DFT results

AlScSi [Pnma, no. 62]
functional: r2SCAN meta-GGA
crystal density: 3.26 g/cc
atomization energy per atom: 4.68 eV atom⁻¹
DOS(EF): 0.30 per eV per atom

LiHfPtZn [F-43m]
functional: r2SCAN meta-GGA
crystal density: 11.90 g/cc
decomposition energy ΔEd (compound minus competing phases): 69 meV per atom
atomization energy per atom: 4.42 eV atom⁻¹
DOS(EF): 0.93 per eV per atom

HNa [P6_3/mmc, no. 194]
functional: DFT (PBE)
crystal density: 1.20 g/cc
decomposition energy ΔEd (compound minus competing phases): 25 meV per atom
atomization energy per atom: 1.85 eV atom⁻¹
measured: HNa (Fm-3m): cohesive energy 1.99 eV per atom (atomization energy per formula unit); HNa (rock-salt, Fm-3m): density 1.36 g/cm³

CsHg2Sb3Zn2 [P6_3/mmc, no. 194]
functional: r2SCAN+rVV10
crystal density: 6.91 g/cc
atomization energy per atom: 1.88 eV atom⁻¹
DOS(EF): 0.166 per eV per atom

BFeTa [P-62m, no. 189]
functional: DFT (PBE)
crystal density: 12.45 g/cc
decomposition energy ΔEd (compound minus competing phases): -38 meV per atom
atomization energy per atom: 7.07 eV atom⁻¹
DOS(EF): 0.59 per eV per atom

BiCsInSb [Cmmm, no. 65]
functional: r2SCAN+rVV10
crystal density: 5.93 g/cc
atomization energy per atom: 2.60 eV atom⁻¹

Al2C2Ca [P-3m1, no. 164]
functional: DFT (PBE)
crystal density: 2.99 g/cc
decomposition energy ΔEd (compound minus competing phases): -18 meV per atom
atomization energy per atom: 5.12 eV atom⁻¹

Bi5Ca4Li7 [I-4, no. 82]
functional: r2SCAN meta-GGA
crystal density: 4.55 g/cc
decomposition energy ΔEd (compound minus competing phases): 113 meV per atom
atomization energy per atom: 2.69 eV atom⁻¹